CaZnGa in Pnma by r2SCAN => dNN(Zn–Ga) 2.58 Å, dNN(Ca–Zn) 3.08 Å
C12H12N2O5S in P-1 by r2SCAN+rVV10 => hole effective mass at 7° from the a axis 2.9 m_0, m* of holes at 10° from the c-axis 14 m_0, hole mass 11° off the (010) normal 21 m_0
PdZn₁₁In in C2/m by r2SCAN => closest Zn–Zn contact distance 2.53 Å, dNN(Pd–Zn) 2.60 Å, dNN(Zn–In) 3.10 Å
La2PtAu3Ga4 in P-4m2 by r2SCAN => L* value 81, a* (CIELAB colour) -4, CIE 1976 b* coordinate 12, chroma C* 12